Relaxed structures from a DFT study of Fe on Ga's site at the Ga core of the 30° Shockley partial in GaSb (F-43m)

They can include metastable forms and reference structures, such as a clean host or a free molecule. Learned potentials proposed many of the starting structures, and made any amorphous part.

The defect in the perfect supercell (FeGa287Sb288, net moment 5 μB), relaxed in r2SCAN:
576
Lattice="22.5373 -21.2484 0 22.5373 21.2484 0 0 0 17.3492" pbc="T T T"
Sb 22.536 -18.592 0.002
Ga 25.04 -17.707 0.002
Sb 17.528 -15.051 0.002
Sb 25.041 -15.051 0.002
Ga 20.032 -14.165 0.002
Ga 27.545 -14.165 0.002
Sb 12.52 -11.509 0.002
Sb 20.033 -11.509 0.002
Sb 27.545 -11.51 0.002
Ga 15.024 -10.624 0.002
Ga 22.537 -10.623 0.002
Ga 30.049 -10.624 0.002
Sb 15.024 -7.968 0.002
Sb 22.537 -7.967 0.001
Sb 30.047 -7.969 0.001
Ga 10.016 -7.082 0.002
Ga 17.528 -7.082 0.002
Ga 25.041 -7.082 0.001
Sb 10.016 -4.426 0.002
Sb 17.528 -4.426 0.001
Sb 25.041 -4.426 0.001
Sb 32.557 -4.431 -0.001
Sb 40.061 -4.43 -0.002
Ga 5.007 -3.541 0.002
Ga 12.52 -3.541 0.001
Ga 20.032 -3.54 0.001
Ga 27.545 -3.541 0.001
Sb 5.008 -0.885 0.002
Sb 12.52 -0.885 0.002
Sb 20.032 -0.884 0.001
Sb 27.545 -0.885 0.001
Sb 35.057 -0.884 0.002
Sb 42.569 -0.886 0.002
Ga -0.002 0 0.002
Ga 7.512 0.001 0.002
Ga 15.024 0.001 0.001
Ga 22.537 0.001 0.001
Ga 30.049 0 0.001
Ga 37.561 0 0.002
Sb 7.512 2.657 0.002
Sb 15.024 2.657 0.001
Sb 22.537 2.657 0.001
Sb 30.049 2.656 0.002
Sb 37.561 2.656 0.002
Ga 10.016 3.543 0.002
Ga 17.528 3.543 0.001
Ga 25.041 3.542 0.001
Ga 32.553 3.541 0.001
Ga 40.065 3.541 0.002
Sb 10.017 6.199 0.002
Sb 17.528 6.199 0.001
Sb 25.041 6.198 0.002
Sb 32.553 6.197 0.002
Ga 12.521 7.087 0.001
Ga 20.032 7.085 0.002
Ga 27.545 7.083 0.002
Ga 35.057 7.083 0.002
Sb 20.032 9.74 0.001
Sb 27.545 9.739 0.002
Ga 15.027 10.635 0.005
Ga 22.536 10.625 0.002
Ga 30.049 10.624 0.002
Sb 22.535 13.281 0.001
Sb 30.049 13.28 0.002
Ga 17.519 14.161 0.006
Ga 25.04 14.166 0.002
Sb 25.04 16.822 0.002
Ga 20.028 17.706 0.001
Ga 21.284 -17.706 2.17
Sb 21.285 -15.05 2.17
Sb 28.797 -15.051 2.171
Ga 16.276 -14.165 2.17
Ga 23.789 -14.165 2.17
Sb 16.276 -11.509 2.17
Sb 23.789 -11.509 2.17
Sb 31.303 -11.509 2.17
Ga 11.268 -10.624 2.17
Ga 18.78 -10.624 2.17
Ga 26.293 -10.624 2.171
Sb 11.268 -7.968 2.17
Sb 18.78 -7.968 2.17
Sb 26.293 -7.968 2.17
Sb 33.808 -7.966 2.165
Ga 13.772 -7.082 2.17
Ga 21.285 -7.082 2.17
Ga 28.797 -7.082 2.171
Ga 36.318 -7.089 2.164
Sb 6.26 -4.426 2.17
Sb 13.772 -4.426 2.17
Sb 21.284 -4.426 2.17
Sb 28.798 -4.426 2.169
Sb 36.308 -4.431 2.165
Ga 8.764 -3.541 2.17
Ga 16.276 -3.541 2.17
Ga 23.789 -3.541 2.17
Ga 31.303 -3.543 2.168
Ga 38.811 -3.543 2.168
Sb 1.251 -0.885 2.17
Sb 8.764 -0.885 2.17
Sb 16.276 -0.885 2.17
Sb 23.789 -0.885 2.17
Sb 31.301 -0.887 2.17
Sb 38.813 -0.886 2.17
Ga 3.755 0 2.17
Ga 11.268 0.001 2.17
Ga 18.78 0.001 2.17
Ga 26.293 0.001 2.17
Ga 33.804 -0.001 2.171
Ga 41.316 0 2.17
Sb 3.755 2.656 2.17
Sb 11.268 2.657 2.17
Sb 18.78 2.657 2.17
Sb 26.293 2.656 2.17
Sb 33.806 2.656 2.17
Sb 41.318 2.656 2.171
Ga 6.259 3.542 2.17
Ga 13.772 3.543 2.17
Ga 21.284 3.543 2.17
Ga 28.797 3.542 2.17
Ga 36.309 3.541 2.171
Sb 13.772 6.199 2.17
Sb 21.284 6.198 2.17
Sb 28.797 6.198 2.171
Sb 36.309 6.197 2.17
Ga 8.764 7.084 2.17
Ga 16.276 7.083 2.169
Ga 23.789 7.084 2.171
Ga 31.301 7.083 2.171
Sb 16.277 9.739 2.171
Sb 23.789 9.74 2.171
Sb 31.301 9.739 2.17
Ga 11.269 10.627 2.167
Ga 18.78 10.625 2.171
Ga 26.293 10.625 2.171
Sb 18.78 13.28 2.172
Sb 26.292 13.281 2.17
Ga 21.284 14.168 2.17
Ga 28.797 14.166 2.17
Sb 21.283 16.823 2.17
Ga 23.787 17.708 2.17
Sb 22.536 -18.592 4.339
Ga 25.04 -17.706 4.339
Sb 17.528 -15.051 4.339
Sb 25.041 -15.051 4.339
Ga 20.032 -14.165 4.339
Ga 27.545 -14.165 4.339
Sb 12.52 -11.509 4.339
Sb 20.033 -11.509 4.339
Sb 27.545 -11.509 4.339
Ga 15.024 -10.624 4.339
Ga 22.537 -10.624 4.339
Ga 30.05 -10.624 4.338
Sb 15.024 -7.968 4.339
Sb 22.537 -7.968 4.339
Sb 30.05 -7.968 4.338
Ga 10.015 -7.082 4.339
Ga 17.528 -7.082 4.339
Ga 25.041 -7.082 4.339
Ga 32.555 -7.083 4.336
Sb 10.016 -4.426 4.339
Sb 17.528 -4.426 4.339
Sb 25.041 -4.426 4.338
Sb 32.554 -4.427 4.338
Sb 40.064 -4.426 4.338
Ga 5.007 -3.541 4.339
Ga 12.52 -3.54 4.339
Ga 20.032 -3.54 4.339
Ga 27.546 -3.541 4.338
Ga 35.059 -3.543 4.336
Sb 5.007 -0.885 4.339
Sb 12.52 -0.885 4.339
Sb 20.032 -0.884 4.339
Sb 27.545 -0.885 4.338
Sb 35.058 -0.887 4.339
Sb 42.569 -0.885 4.339
Ga -0.002 0 4.339
Ga 7.511 0.001 4.339
Ga 15.024 0.001 4.339
Ga 22.537 0.001 4.338
Ga 30.049 -0.001 4.338
Ga 37.561 0 4.338
Sb 7.512 2.656 4.339
Sb 15.024 2.657 4.339
Sb 22.537 2.657 4.339
Sb 30.049 2.655 4.339
Sb 37.561 2.656 4.339
Ga 10.016 3.543 4.339
Ga 17.528 3.542 4.338
Ga 25.041 3.542 4.339
Ga 32.553 3.541 4.339
Ga 40.065 3.542 4.339
Sb 10.016 6.198 4.339
Sb 17.528 6.199 4.339
Sb 25.041 6.198 4.339
Sb 32.553 6.197 4.339
Ga 12.52 7.085 4.339
Ga 20.032 7.084 4.339
Ga 27.545 7.083 4.339
Ga 35.057 7.083 4.339
Sb 12.519 9.74 4.337
Sb 20.033 9.74 4.34
Sb 27.545 9.739 4.339
Ga 15.024 10.624 4.339
Ga 22.537 10.625 4.339
Ga 30.049 10.624 4.339
Sb 15.025 13.28 4.341
Sb 22.536 13.281 4.339
Sb 30.049 13.28 4.339
Ga 17.528 14.167 4.339
Ga 25.04 14.167 4.339
Sb 25.04 16.822 4.339
Ga 20.031 17.707 4.339
Ga 21.284 -17.707 6.508
Sb 21.285 -15.051 6.508
Sb 28.797 -15.05 6.508
Ga 16.276 -14.165 6.508
Ga 23.789 -14.165 6.508
Sb 16.276 -11.509 6.508
Sb 23.789 -11.509 6.508
Sb 31.302 -11.508 6.507
Ga 11.268 -10.624 6.508
Ga 18.78 -10.624 6.508
Ga 26.293 -10.624 6.507
Sb 11.268 -7.968 6.508
Sb 18.781 -7.968 6.508
Sb 26.294 -7.968 6.507
Sb 33.805 -7.968 6.507
Ga 13.772 -7.082 6.508
Ga 21.285 -7.082 6.507
Ga 28.798 -7.082 6.507
Ga 36.307 -7.081 6.507
Sb 6.259 -4.426 6.508
Sb 13.772 -4.426 6.507
Sb 21.285 -4.426 6.507
Sb 28.797 -4.427 6.507
Sb 36.309 -4.426 6.507
Ga 8.763 -3.541 6.508
Ga 16.276 -3.54 6.507
Ga 23.789 -3.541 6.507
Ga 31.302 -3.542 6.507
Ga 38.814 -3.542 6.508
Sb 1.251 -0.885 6.508
Sb 8.764 -0.885 6.508
Sb 16.276 -0.885 6.507
Sb 23.789 -0.885 6.507
Sb 31.301 -0.886 6.507
Sb 38.813 -0.886 6.508
Ga 3.755 0.001 6.508
Ga 11.268 0.001 6.508
Ga 18.78 0.001 6.507
Ga 26.293 0 6.507
Ga 33.805 -0.001 6.508
Ga 41.317 0 6.508
Sb 3.756 2.656 6.508
Sb 11.268 2.657 6.508
Sb 18.78 2.657 6.507
Sb 26.293 2.656 6.507
Sb 33.806 2.655 6.507
Sb 41.318 2.656 6.508
Ga 6.26 3.542 6.508
Ga 13.772 3.542 6.507
Ga 21.284 3.542 6.507
Ga 28.797 3.541 6.507
Ga 36.309 3.542 6.508
Sb 13.772 6.198 6.507
Sb 21.284 6.198 6.508
Sb 28.797 6.197 6.508
Sb 36.309 6.197 6.507
Ga 8.764 7.084 6.508
Ga 16.276 7.083 6.507
Ga 23.788 7.084 6.508
Ga 31.301 7.082 6.508
Sb 16.276 9.739 6.508
Sb 23.789 9.74 6.508
Sb 31.301 9.739 6.508
Ga 11.269 10.624 6.507
Ga 18.78 10.625 6.508
Ga 26.293 10.625 6.508
Sb 18.78 13.281 6.508
Sb 26.292 13.281 6.508
Ga 21.284 14.167 6.508
Ga 28.796 14.166 6.508
Sb 21.284 16.823 6.508
Ga 23.788 17.708 6.508
Sb 22.536 -18.592 8.676
Ga 25.04 -17.707 8.676
Sb 17.529 -15.051 8.676
Sb 25.041 -15.051 8.676
Ga 20.032 -14.165 8.676
Ga 27.545 -14.165 8.676
Sb 12.52 -11.509 8.676
Sb 20.033 -11.509 8.676
Sb 27.545 -11.509 8.676
Ga 15.024 -10.624 8.676
Ga 22.537 -10.624 8.676
Ga 30.05 -10.624 8.677
Sb 15.024 -7.968 8.676
Sb 22.537 -7.968 8.676
Sb 30.051 -7.968 8.676
Ga 10.015 -7.082 8.676
Ga 17.528 -7.082 8.676
Ga 25.041 -7.082 8.676
Ga 32.556 -7.083 8.679
Sb 10.016 -4.426 8.676
Sb 17.528 -4.426 8.676
Sb 25.041 -4.427 8.676
Sb 32.554 -4.428 8.677
Sb 40.064 -4.426 8.678
Ga 5.007 -3.541 8.677
Ga 12.52 -3.541 8.676
Ga 20.032 -3.54 8.676
Ga 27.546 -3.541 8.676
Ga 35.058 -3.543 8.679
Sb 5.007 -0.885 8.676
Sb 12.52 -0.885 8.676
Sb 20.032 -0.885 8.676
Sb 27.545 -0.885 8.676
Sb 35.058 -0.887 8.677
Sb 42.569 -0.885 8.677
Ga -0.002 0 8.676
Ga 7.511 0.001 8.676
Ga 15.024 0.001 8.676
Ga 22.537 0.001 8.676
Ga 30.049 -0.001 8.676
Ga 37.561 0 8.677
Sb 7.512 2.656 8.676
Sb 15.024 2.657 8.676
Sb 22.537 2.656 8.676
Sb 30.049 2.655 8.676
Sb 37.561 2.656 8.676
Ga 10.016 3.543 8.676
Ga 17.528 3.542 8.676
Ga 25.041 3.542 8.676
Ga 32.553 3.541 8.676
Ga 40.065 3.542 8.676
Sb 10.016 6.198 8.676
Sb 17.528 6.199 8.676
Sb 25.041 6.198 8.676
Sb 32.553 6.197 8.677
Ga 12.52 7.085 8.676
Ga 20.032 7.084 8.676
Ga 27.545 7.083 8.676
Ga 35.057 7.083 8.676
Sb 12.519 9.74 8.677
Sb 20.033 9.74 8.676
Sb 27.545 9.739 8.677
Ga 15.024 10.625 8.676
Ga 22.537 10.625 8.677
Ga 30.049 10.624 8.676
Sb 15.025 13.28 8.675
Sb 22.536 13.281 8.676
Sb 30.049 13.28 8.677
Ga 17.528 14.167 8.677
Ga 25.04 14.166 8.677
Sb 25.04 16.822 8.677
Ga 20.031 17.707 8.677
Ga 21.284 -17.706 10.845
Sb 21.285 -15.05 10.845
Sb 28.797 -15.051 10.845
Ga 16.276 -14.166 10.845
Ga 23.789 -14.165 10.845
Sb 16.276 -11.51 10.845
Sb 23.789 -11.509 10.845
Sb 31.303 -11.509 10.845
Ga 11.268 -10.624 10.845
Ga 18.78 -10.624 10.845
Ga 26.293 -10.624 10.844
Sb 11.268 -7.968 10.845
Sb 18.78 -7.968 10.845
Sb 26.293 -7.968 10.845
Sb 33.809 -7.966 10.85
Ga 13.772 -7.082 10.845
Ga 21.285 -7.082 10.845
Ga 28.798 -7.082 10.843
Sb 6.259 -4.427 10.845
Sb 13.772 -4.426 10.845
Sb 21.284 -4.426 10.844
Sb 28.798 -4.426 10.845
Sb 36.308 -4.43 10.85
Ga 8.763 -3.541 10.845
Ga 16.276 -3.541 10.845
Ga 23.788 -3.541 10.844
Ga 31.303 -3.543 10.847
Ga 38.811 -3.543 10.848
Sb 1.251 -0.885 10.845
Sb 8.764 -0.885 10.845
Sb 16.276 -0.885 10.845
Sb 23.789 -0.885 10.844
Sb 31.301 -0.887 10.845
Sb 38.813 -0.886 10.845
Ga 3.755 0 10.845
Ga 11.268 0.001 10.845
Ga 18.78 0.001 10.845
Ga 26.293 0 10.845
Ga 33.804 -0.001 10.844
Ga 41.316 0 10.845
Sb 3.755 2.656 10.845
Sb 11.268 2.657 10.845
Sb 18.78 2.657 10.845
Sb 26.293 2.656 10.845
Sb 33.805 2.655 10.845
Sb 41.318 2.656 10.845
Ga 6.259 3.542 10.845
Ga 13.772 3.543 10.845
Ga 21.284 3.542 10.845
Ga 28.797 3.541 10.845
Ga 36.309 3.541 10.845
Sb 13.772 6.199 10.845
Sb 21.285 6.198 10.845
Sb 28.797 6.197 10.845
Sb 36.309 6.197 10.845
Ga 8.764 7.084 10.845
Ga 16.276 7.083 10.846
Ga 23.789 7.084 10.845
Ga 31.301 7.082 10.845
Sb 16.277 9.739 10.844
Sb 23.789 9.739 10.845
Sb 31.301 9.738 10.845
Ga 11.27 10.627 10.847
Ga 18.78 10.625 10.845
Ga 26.293 10.625 10.845
Sb 18.781 13.28 10.844
Sb 26.292 13.28 10.845
Ga 21.285 14.167 10.846
Ga 28.796 14.166 10.845
Sb 21.283 16.823 10.846
Ga 23.788 17.708 10.845
Ga 36.318 -7.088 10.851
Sb 22.536 -18.592 13.014
Ga 25.04 -17.707 13.014
Sb 17.528 -15.051 13.014
Sb 25.041 -15.051 13.014
Ga 20.032 -14.165 13.013
Ga 27.545 -14.165 13.013
Sb 12.52 -11.51 13.014
Sb 20.033 -11.509 13.013
Sb 27.545 -11.509 13.013
Ga 15.024 -10.624 13.013
Ga 22.537 -10.623 13.013
Ga 30.049 -10.624 13.013
Sb 15.024 -7.968 13.014
Sb 22.537 -7.968 13.013
Sb 30.047 -7.969 13.013
Ga 10.016 -7.082 13.013
Ga 17.528 -7.082 13.013
Ga 25.041 -7.082 13.013
Ga 32.554 -7.088 13.023
Sb 10.016 -4.427 13.014
Sb 17.528 -4.426 13.013
Sb 25.041 -4.426 13.013
Sb 32.557 -4.431 13.015
Sb 40.061 -4.43 13.017
Ga 5.007 -3.541 13.014
Ga 12.52 -3.541 13.013
Ga 20.032 -3.54 13.013
Ga 27.545 -3.541 13.013
Ga 35.062 -3.541 13.023
Sb 5.008 -0.885 13.014
Sb 12.52 -0.885 13.013
Sb 20.032 -0.885 13.013
Sb 27.545 -0.885 13.013
Sb 35.057 -0.884 13.014
Sb 42.569 -0.886 13.013
Ga -0.002 0 13.014
Ga 7.512 0.001 13.014
Ga 15.024 0.001 13.013
Ga 22.537 0.001 13.013
Ga 30.049 0 13.014
Ga 37.561 0 13.013
Sb 7.512 2.657 13.014
Sb 15.024 2.657 13.013
Sb 22.536 2.657 13.013
Sb 30.049 2.656 13.014
Sb 37.561 2.656 13.014
Ga 10.016 3.543 13.014
Ga 17.528 3.543 13.013
Ga 25.041 3.542 13.013
Ga 32.553 3.541 13.013
Ga 40.065 3.541 13.013
Sb 10.017 6.199 13.013
Sb 17.528 6.199 13.014
Sb 25.041 6.198 13.014
Sb 32.553 6.197 13.014
Ga 12.521 7.088 13.014
Ga 20.032 7.085 13.013
Ga 27.545 7.083 13.014
Ga 35.057 7.083 13.013
Sb 12.522 9.744 13.017
Sb 20.032 9.74 13.015
Sb 27.545 9.739 13.014
Ga 15.027 10.635 13.01
Ga 22.536 10.625 13.014
Ga 30.049 10.624 13.014
Sb 15.005 13.294 13.047
Sb 22.535 13.281 13.014
Sb 30.049 13.28 13.014
Ga 17.519 14.161 13.01
Ga 25.04 14.166 13.014
Sb 25.04 16.822 13.014
Ga 20.028 17.706 13.015
Ga 21.284 -17.707 15.182
Sb 21.284 -15.051 15.182
Sb 28.797 -15.05 15.182
Ga 16.276 -14.165 15.182
Ga 23.789 -14.165 15.182
Sb 16.276 -11.509 15.182
Sb 23.789 -11.509 15.182
Sb 31.299 -11.51 15.182
Ga 11.268 -10.624 15.182
Ga 18.781 -10.624 15.182
Ga 26.293 -10.624 15.182
Ga 33.801 -10.613 15.182
Sb 11.268 -7.968 15.182
Sb 18.78 -7.968 15.182
Sb 26.293 -7.968 15.182
Sb 33.841 -7.955 15.182
Ga 13.772 -7.082 15.182
Ga 21.285 -7.082 15.182
Ga 28.797 -7.082 15.182
Fe 36.309 -7.081 15.183
Sb 36.308 -4.463 15.182
Sb 6.26 -4.427 15.182
Sb 13.772 -4.426 15.182
Sb 21.284 -4.426 15.182
Sb 28.798 -4.426 15.182
Ga 8.764 -3.541 15.182
Ga 16.276 -3.541 15.182
Ga 23.788 -3.541 15.182
Ga 31.303 -3.544 15.182
Ga 38.801 -3.54 15.182
Sb 1.251 -0.885 15.182
Sb 8.764 -0.885 15.182
Sb 16.276 -0.885 15.182
Sb 23.789 -0.885 15.182
Sb 31.301 -0.887 15.182
Sb 38.812 -0.883 15.182
Ga 3.755 0.001 15.182
Ga 11.268 0.001 15.182
Ga 18.78 0.001 15.182
Ga 26.293 0 15.182
Ga 33.805 -0.001 15.182
Ga 41.318 -0.001 15.182
Sb 3.756 2.657 15.182
Sb 11.268 2.657 15.182
Sb 18.78 2.657 15.182
Sb 26.293 2.656 15.182
Sb 33.805 2.656 15.182
Sb 41.317 2.656 15.182
Ga 6.26 3.542 15.182
Ga 13.772 3.543 15.182
Ga 21.284 3.543 15.182
Ga 28.797 3.542 15.182
Ga 36.309 3.541 15.182
Sb 13.772 6.199 15.182
Sb 21.284 6.199 15.182
Sb 28.797 6.197 15.182
Sb 36.309 6.197 15.182
Ga 8.765 7.082 15.182
Ga 16.276 7.087 15.182
Ga 23.788 7.084 15.182
Ga 31.301 7.082 15.182
Sb 16.273 9.744 15.182
Sb 23.788 9.74 15.183
Sb 31.301 9.738 15.182
Ga 18.778 10.628 15.182
Ga 26.292 10.625 15.182
Sb 18.775 13.283 15.182
Sb 26.292 13.281 15.183
Ga 21.281 14.166 15.182
Ga 28.797 14.166 15.182
Sb 21.283 16.822 15.183
Ga 23.787 17.707 15.182
Ga 32.554 -7.088 17.341
Ga 35.061 -3.541 17.342
Sb 12.522 9.744 17.347
Sb 15.006 13.293 17.318
